Simulation summary

We ran r2SCAN meta-GGA on HfRu₄Sn₃ (I4/mmm) and found that its mean interband ε2 from 800 to 2500 nm is 20. We ran r2SCAN meta-GGA on MoPt₂GeSi₂ (Pmc2₁) and found that its mean interband ε2 from 800 to 2500 nm is 12. When Y3Cu4Sn4 (Immm) is calculated with r2SCAN meta-GGA, the mean interband ε2 from 800 to 2500 nm is 21. When YAu2Al4Si (P4/nmm) is calculated with r2SCAN meta-GGA, the mean interband ε2 from 800 to 2500 nm is 31. When Sr₂NiRhSn₄ (Amm2) is calculated with r2SCAN meta-GGA, the mean interband ε2 from 800 to 2500 nm is 22. When Nb₃Co₄B₇ (Cmcm) is calculated with r2SCAN meta-GGA, the mean interband ε2 from 800 to 2500 nm is 45. We ran r2SCAN meta-GGA on FeNi₅Pt₂ (I4/mmm) and found that its mean interband ε2 from 800 to 2500 nm is 55. When Ta₂Te (P4/nmm) is calculated with r²SCAN+rVV10, the mean interband ε2 from 800 to 2500 nm is 30. We ran r2SCAN meta-GGA on Zr₂IrPt (Amm2) and found that its mean interband ε2 from 800 to 2500 nm is 36. We ran r2SCAN meta-GGA on EuGa₂Al₂ (I4/mmm) and found that its mean interband ε2 from 800 to 2500 nm is 32. When HfAu₆Al (C2/m) is calculated with r2SCAN meta-GGA, the mean interband ε2 from 800 to 2500 nm is 46. When Sr5Cu2In (I4/mcm) is calculated with r2SCAN meta-GGA, the mean interband ε2 from 800 to 2500 nm is 29.